WSeTe, sheet by PET-MAD-S 1.6 (machine-learned potential) => mean in-plane Young's modulus of the sheet 80.89 N/m
Sr3ZrTi2O9 (Cmmm), -2.25% biaxial strain in the (001) plane by r2SCAN => volume 12.4 Å³/atom
orthorhombic Ti$_{10}$Ge$_5$Si (Amm2) by PET-OMAD-S (machine-learned potential) => lowest optical phonon at the zone centre (negative if imaginary) 84.85 cm⁻¹
tetragonal CsAgF$_2$ (P4/mmm) by PBEsol => theoretical band gap 1.31 eV
monoclinic Co$_2$Ni (Cm) by LDA => density of states within about 0.2 eV of the Fermi level 0.958 states/eV per atom, spin polarisation near the Fermi level -68.80 %, largest spin moment on one atom 1.700 μB
ScVMo2 (P2/m), +1.5% biaxial strain in the (010) plane by revPBE => density of states within about 0.2 eV of the Fermi level 1.063 states/eV per atom, mean Fermi velocity 3.524 10⁵ m/s, energy relative to the unstrained cell 4.061 meV/atom, mean in-plane stress, positive in tension 2.528 GPa
hexagonal NiAl$_3$ (P$\bar{6}$m2) by PBEsol => volume 14.2 Å³/atom
rhombohedral CdMnTe$_2$ (R$\bar{3}$m) by MACE-MPA-0 (machine-learned potential) => bulk modulus 47 GPa [expt.: Cd0.5Mn0.5Te (alloy, zincblende, F-43m): bulk modulus = 40 GPa (ultrasonic)]
orthorhombic CuTa$_3$O$_8$ (Pmmn) by PBEsol => formation energy -2.48 eV/atom
rhombohedral GeSi$_3$ (R3m), +1.5% biaxial strain in the (0001) plane by GFN1-xTB (tight binding) => energy relative to the unstrained cell 5.210 meV/atom, mean in-plane stress, positive in tension 2.402 GPa
orthorhombic Ag$_{11}$CuSn$_4$ (Pmm2), -2.4% biaxial strain in the (001) plane by PBE => longest distance from Sn to its first shell of neighbours 3.141 Å, strain normal to the (001) plane 2.942 %
CdZnSnO4 (Imma), +1.6% biaxial strain in the (010) plane by PBE => energy relative to the unstrained cell 3.967 meV/atom, mean in-plane stress, positive in tension 2.865 GPa
Sn2GeSiO8 (I-4) by SevenNet-l3i5+D3(BJ) (machine-learned potential) => lowest optical phonon at the zone centre (negative if imaginary) 89.76 cm⁻¹
tetragonal Fe$_7$CoPtNi$_5$ (P4mm) by PBEsol => theoretical band gap 0.00 eV
orthorhombic Si$_2$GeO$_6$ (C222), +2% biaxial strain in the (001) plane by HSE06@PBE => theoretical band gap 6.30 eV
MgCaCl$_4$, sheet by PW91 => ionization potential 8.26 eV
trigonal SnGe$_2$SiO$_8$ (P3m1) by MACE-MPA-0+D3(BJ) (machine-learned potential) (remark: without LO-TO splitting) => highest zone-center phonon 1106 cm-1
orthorhombic Cd₂SeSO₈ (Amm2), -1.6% biaxial strain in the (001) plane by PBE+D3(BJ) => volume 13.8 Å³/atom
tetragonal Pb$_2$ZrTiO$_6$ (P4mm), -2.4% biaxial strain in the (001) plane by PBEsol => volume 13.5 Å³/atom
NaGaI$_4$, sheet by PBE => theoretical smallest direct gap 1.074 eV
orthorhombic HfZrO$_4$ (Pmmn) by PBEsol => formation energy -3.51 eV/atom
orthorhombic PtIrSi$_2$ (Pmn2$_1$) by PBE => density of states within about 0.2 eV of the Fermi level 0.145 states/eV per atom
BaCaZr2O6 (P4/mmm), at 5 GPa by PBE => change in volume -3.027 %
rhombohedral SiO$_2$ (R32) by LDA => bulk modulus 59 GPa [expt.: SiO2 (amorphous, fused silica): bulk modulus = 37 GPa (approximate value)]